Calculations on the (001) surface of SiW (#129) (11.2 Å film) with PBEsol yield an E_surf of 4.4 J/m^2. Calculations on the (110) surface of Y3CuO6 (P-1) (8.6 Å film) with HSE06 yield an E_surf of 1.1 J/m^2.